{"formula": "C2/m ZnV2O6(201) on Ibam SiS2(100)", "xc": "r2SCAN+rVV10 with HSE06 band edges", "valence band offset (ZnV2O6 relative to SiS2) [eV]": -1.82, "conduction band offset (ZnV2O6 relative to SiS2) [eV]": -2.11}